DFT results

According to harmonic transition-state theory on r2SCAN+rVV10//rev-vdW-DF2, H₂O* → OH* + H* on Rh(111) at an hfac precoverage of 1.3 nm⁻² (1.57 nm² cell, hfac: hexafluoroacetylacetonate) (remark: the same calculation in rev-vdW-DF2 missed its lab check on clean surfaces' barriers; any barrier to entering the layer is left out; the slab's lower magnetic state isn't used) has a log10 γ (reaction probability per gas-phase collision with the surface, no blocking by the layer, 300 °C) of -2.9.
At the harmonic transition-state theory on RPBE//rev-vdW-DF2 level, the SiH₃N(CH₃)₂* → N(CH₃)₂* + SiH₃* step on Si-terminated C54 TiSi₂(111) at an Cl pre-coverage of 10.3 nm⁻² (in-plane cell area 1.36 nm²) (remark: the layer has a lower arrangement that the search missed; the barrier may be too high, as the path starts above the reactants' lowest state; the surface itself rearranges; counts from the reactant's rearranged layer; the top may be too high, as its layer is in a higher form than the reactant's; may include a further rebuilding of the surface; DFT didn't follow the whole path; may be too fast, as any rise to the separated fragments isn't counted) shows a log10 γ (reaction probability per gas-phase collision with the surface, no blocking by the layer, 300 °C) of -41.7.
According to harmonic transition-state theory on rev-vdW-DF2, the reaction MoO2(acac)2* → MoO2(acac)* + acac* on Mo(321) precovered with 9.0 NH per nm² (1.67 nm² cell, acac: acetylacetonate) (remark: this method missed its lab check on clean surfaces' barriers; the barrier may be far too high, as the path may not begin at the reactant's lowest pose; the surface itself rearranges; the layer rearranges into a higher form than its reference, and a lower one may exist; the search may have missed a lower arrangement of the layer; any barrier to entering the layer is left out; only an estimate, as no saddle converged; may be too fast, as any rise to the separated fragments isn't counted) has a log10 γ (reaction probability per gas-phase collision with the surface, no blocking by the layer, 300 °C) of 0.0.
At the harmonic transition-state theory on r2SCAN+rVV10//rev-vdW-DF2 level, CH₃CHCH₂(ads) → CH₂CHCH₂(ads) + H(ads) on Si-terminated IrSi(011), axes b < a < c, at an Cl precoverage of 5.1 nm⁻² (in-plane cell area 1.57 nm²) (remark: the same calculation in rev-vdW-DF2 missed its lab check on clean surfaces' barriers; the layer rearranges into a higher form than its reference, and a lower one may exist; any barrier to entering the layer is left out) shows a log10 γ (reaction probability per gas-phase collision with the surface, no blocking by the layer, 300 °C) of -2.4.
According to harmonic transition-state theory on RPBE//rev-vdW-DF2, Ir(acac)(CO)₂_ad → Ir(CH₃C(O)CC(CH₃)O)(CO)₂_ad + H_ad on iridium (111) bearing 15.5 preadsorbed Zn per nm² (1.61 nm² cell, acac: acetylacetonate) (remark: may be too fast, as any rise to the separated fragments isn't counted) has a log10 of the probability of reaction per surface impingement from the gas at 300 °C of -41.0.
According to harmonic transition-state theory on rev-vdW-DF2, the reaction CH3OH* → CH3O* + H* on Ru(0001) precovered with 5.9 O per nm² (1.02 nm² cell) (remark: this method missed its lab check on clean surfaces' barriers; any barrier to entering the layer is left out) has a log10 γ (reaction probability per gas-phase collision with the surface, no blocking by the layer, 300 °C) of -2.3.
At the harmonic transition-state theory on r2SCAN+rVV10//rev-vdW-DF2 level, ScBr₃* → ScBr₂* + Br* on Al-precovered Al/Sc-terminated Al₃Sc(111) (16.4 Al/nm²) (in-plane cell area 1.16 nm²) (remark: the same calculation in rev-vdW-DF2 missed its lab check on clean surfaces' barriers; the barrier may be too high, as the path starts above the reactants' lowest state; may be too fast, as any rise to the separated fragments isn't counted) shows a log10 of the probability of reaction per surface impingement from the gas at 300 °C of 0.0.
At the harmonic transition-state theory on optB88-vdW//rev-vdW-DF2 level, surface SiH₃N(CH₃)₂ splitting into N(CH₃)₂ and SiH₃, all adsorbed, on Ni/Si-terminated NiSi(111) precovered with 1.7 CH₂CHCH₂ per nm² (in-plane cell area 1.16 nm²) (remark: the same calculation in rev-vdW-DF2 missed its lab check on clean surfaces' barriers; may be too fast, as any rise to the separated fragments isn't counted) shows a log10 γ (reaction probability per gas-phase collision with the surface, no blocking by the layer, 300 °C) of -0.2.
At the harmonic transition-state theory on r2SCAN+rVV10//rev-vdW-DF2 level, the reaction CoH(PF3)4* → CoH(PF3)3* + PF3* on Si-terminated CoSi2(111) precovered with 6.1 Co per nm² (1.49 nm² cell) (remark: the same calculation in rev-vdW-DF2 missed its lab check on clean surfaces' barriers; may include the slab's own magnetism; the program warned about an electronic state; no saddle, as the path falls straight to the products; may be too fast, as any rise to the separated fragments isn't counted; further bonds break past the saddle) shows a log10 of the probability of reaction per surface impingement from the gas at 300 °C of 0.0.
According to harmonic transition-state theory on RPBE//rev-vdW-DF2, the SiHCl₃* → SiCl₃* + H* elementary reaction on Si-terminated PtSi ((011) facet, axes b < a < c) with an Si precoverage of 15.8 per nm² (in-plane cell area 1.58 nm²) (remark: the saddle has no imaginary mode on a rigid slab; the search may have missed a lower arrangement of the layer; may be too fast, as any rise to the separated fragments isn't counted) has a log10 of the probability of reaction per surface impingement from the gas at 300 °C of -15.8.
According to harmonic transition-state theory on rev-vdW-DF2, Al(CH₃)₂Cl(a) → Al(CH₃)₂(a) + Cl(a) on Al-terminated RuAl(100) predosed to a coverage of 16.7 O atoms/nm² (in-plane cell area 1.07 nm²) (remark: this method missed its lab check on clean surfaces' barriers; the layer has a lower arrangement that the search missed; the surface itself rearranges; counts from the reactant's rearranged layer; any barrier to entering the layer is left out; may be too fast, as any rise to the separated fragments isn't counted) has a log10 γ (reaction probability per gas-phase collision with the surface, no blocking by the layer, 300 °C) of 0.0.
At the harmonic transition-state theory on RPBE//rev-vdW-DF2 level, the reaction Mo(N(CH3)2)4* → Mo(N(CH3)2)3* + N(CH3)2* on Si-terminated tetragonal MoSi2(112) precovered with 3.6 N(CH3)2 per nm² (1.65 nm² cell) (remark: may be too fast, as any rise to the separated fragments isn't counted) shows a log10 γ (reaction probability per gas-phase collision with the surface, no blocking by the layer, 300 °C) of -37.8.
According to harmonic transition-state theory on r2SCAN+rVV10//rev-vdW-DF2, the surface reaction SiH₃CH₃(a) → CH₃(a) + SiH₃(a) on Si-terminated NbSi₂(101̄2) with I preadsorbed at 5.2 atoms nm⁻² (in-plane cell area 1.53 nm²) (remark: the same calculation in rev-vdW-DF2 missed its lab check on clean surfaces' barriers; the surface itself rearranges; the layer rearranges into a higher form than its reference, and a lower one may exist; a lower path, on which other bonds change too, may exist) has a log10 γ (reaction probability per gas-phase collision with the surface, no blocking by the layer, 300 °C) of -17.9.
At the harmonic transition-state theory on RPBE//rev-vdW-DF2 level, the formation of Al(CH₃)₂* and Cl* from Al(CH₃)₂Cl* on the Al/Co-terminated CoAl(110) slab with PF₃ preadsorbed at a surface density of 3.3 nm⁻² (in-plane cell area 0.91 nm²) (remark: the saddle is mainly another motion than the bond's breaking; may be too fast, as any rise to the separated fragments isn't counted) shows a log10 γ (reaction probability per gas-phase collision with the surface, no blocking by the layer, 300 °C) of -10.7.
At the harmonic transition-state theory on r2SCAN+rVV10//rev-vdW-DF2 level, the reaction SiCl4* → SiCl3* + Cl* on Ni-terminated δ-Ni2Si(100) (axes b < a < c) precovered with 2.9 PF3 per nm² (1.05 nm² cell) (remark: the same calculation in rev-vdW-DF2 missed its lab check on clean surfaces' barriers; the layer rearranges into a higher form than its reference, and a lower one may exist; any barrier to entering the layer is left out; the saddle is mainly another motion than the bond's breaking) shows a log10 γ (reaction probability per gas-phase collision with the surface, no blocking by the layer, 300 °C) of -2.2.
According to harmonic transition-state theory on r2SCAN+rVV10//rev-vdW-DF2, the reaction Ni(tmeda)Cl2* → Ni(tmeda)Cl* + Cl* on Al/Ni-terminated NiAl(110) precovered with 5.5 C2H5 per nm² (1.64 nm² cell, tmeda: tetramethylethylenediamine) (remark: the same calculation in rev-vdW-DF2 missed its lab check on clean surfaces' barriers; the layer has a lower arrangement that the search missed; the saddle has no imaginary mode on a rigid slab; the layer rearranges into a higher form than its reference, and a lower one may exist; the search may have missed a lower arrangement of the layer; any barrier to entering the layer is left out; may be too fast, as any rise to the separated fragments isn't counted; may be bound too weakly, as this method favours another spin) has a log10 γ (reaction probability per gas-phase collision with the surface, no blocking by the layer, 300 °C) of -3.1.
According to harmonic transition-state theory on rev-vdW-DF2, the reaction HF* → F* + H* on Ru/Si-terminated CsCl-type RuSi(110) precovered with 10.3 F per nm² (0.97 nm² cell) (remark: this method missed its lab check on clean surfaces' barriers; the layer has a lower arrangement that the search missed; the barrier may be too high, as the path starts above the reactants' lowest state; the surface itself rearranges; counts from the reactant's rearranged layer; the top may be too high, as its layer is in a higher form than the reactant's; the search may have missed a lower arrangement of the layer; may include a further rebuilding of the surface; the layer is metastable; a lower path, on which other bonds change too, may exist) has a log10 γ (reaction probability per gas-phase collision with the surface, no blocking by the layer, 300 °C) of -12.9.
At the harmonic transition-state theory on r2SCAN+rVV10//rev-vdW-DF2 level, the reaction AlH3(N(CH3)3)* → AlH2(N(CH3)3)* + H* on Al/Rh-terminated RhAl(110) precovered with 15.8 Al per nm² (1.01 nm² cell) (remark: the same calculation in rev-vdW-DF2 missed its lab check on clean surfaces' barriers; the barrier may be too high, as the path starts above the reactants' lowest state; the surface itself rearranges; may be too fast, as any rise to the separated fragments isn't counted) shows a log10 of the probability of reaction per surface impingement from the gas at 300 °C of -0.1.